Computed values

1. diamond-cubic Ge (Fd-3m): PBEsol polycrystalline Poisson's ratio ν (Hill average) 0.213, vL (polycrystal) 4.979 km/s, transverse sound velocity vt of the polycrystalline aggregate 3.006 km/s, Debye temperature from elastic constants 348.6 K; vs experiment: Poisson's ratio 0.28, longitudinal speed of sound 5400 m/s, or 5.4 km/s, transverse speed of sound 3.1 km/s (293 K), Debye temperature 374 K (diamond, 300 K)
2. HfZr2S6 (hafnium zirconium sulfide), neutral zirconium vacancy defect (Vac(Zr)) in a sheet, 27-atom cell: PBEsol (remark: doubtful) ionization potential 6.49 eV